{"formula": "Ag2GaAlS4", "sg": "I-4", "case": "electrons in the conduction band", "xc": "HSE06 + SOC", "maximum PF/τ at room temperature [×10¹⁰ W/(m K² s)]": 1.9, "maximum PF/τ at 600 K [×10¹⁰ W/(m K² s)]": 5.2, "maximum PF/τ at 900 K [×10¹⁰ W/(m K² s)]": 9.3}
{"formula": "NH4Be2(BO3)F2", "sg": "R3", "case": "electrons", "xc": "HSE06 + SOC", "maximum PF/τ at room temperature [×10¹⁰ W/(m K² s)]": 3.2, "maximum PF/τ at 600 K [×10¹⁰ W/(m K² s)]": 8.9, "maximum PF/τ at 900 K [×10¹⁰ W/(m K² s)]": 16}
{"formula": "BaNb2O6", "sg": "Pbam", "case": "electrons in the conduction band", "xc": "HSE06 + SOC", "maximum PF/τ at room temperature [×10¹⁰ W/(m K² s)]": 8.6, "maximum PF/τ at 600 K [×10¹⁰ W/(m K² s)]": 26, "maximum PF/τ at 900 K [×10¹⁰ W/(m K² s)]": 43}
{"formula": "Ba3InRhO6", "sg": "R-3c", "case": "electrons in the conduction band", "xc": "r2SCAN + SOC", "maximum PF/τ at room temperature [×10¹⁰ W/(m K² s)]": 2.7, "maximum PF/τ at 600 K [×10¹⁰ W/(m K² s)]": 5.9, "maximum PF/τ at 900 K [×10¹⁰ W/(m K² s)]": 9.6}
{"formula": "Ba2InSbO6", "sg": "Fm-3m", "case": "electrons", "xc": "HSE06 + SOC", "maximum PF/τ at room temperature [×10¹⁰ W/(m K² s)]": 1.9, "maximum PF/τ at 600 K [×10¹⁰ W/(m K² s)]": 5.4, "maximum PF/τ at 900 K [×10¹⁰ W/(m K² s)]": 9.8}
{"formula": "BaTiGe2O7", "sg": "C2", "case": "hole carriers", "xc": "HSE06 + SOC", "maximum PF/τ at room temperature [×10¹⁰ W/(m K² s)]": 11, "maximum PF/τ at 600 K [×10¹⁰ W/(m K² s)]": 23, "maximum PF/τ at 900 K [×10¹⁰ W/(m K² s)]": 26}
{"formula": "Ag2MgSnTe4", "sg": "I-4", "case": "electrons in the conduction band", "xc": "r2SCAN + SOC", "remark": "The undoped crystal's own electrons and holes change the coefficient by 10 μV/K or more up to 10¹⁸ per cm³ at 600 K and up to 10¹⁹ at 900 K, and the second set's often at heavier doping and lower temperature too. Those values hang on the gap, and on giving electrons and holes the same relaxation time. r2SCAN usually makes a gap too narrow. HSE06 gives these bands a gap of 0.89 eV", "maximum PF/τ at room temperature [×10¹⁰ W/(m K² s)]": 5.0, "maximum PF/τ at 600 K [×10¹⁰ W/(m K² s)]": 14, "maximum PF/τ at 900 K [×10¹⁰ W/(m K² s)]": 22}
{"formula": "Bi3SbO7", "sg": "P-1", "case": "electrons in the conduction band", "xc": "r2SCAN + SOC", "maximum PF/τ at room temperature [×10¹⁰ W/(m K² s)]": 8.1, "maximum PF/τ at 600 K [×10¹⁰ W/(m K² s)]": 17, "maximum PF/τ at 900 K [×10¹⁰ W/(m K² s)]": 22}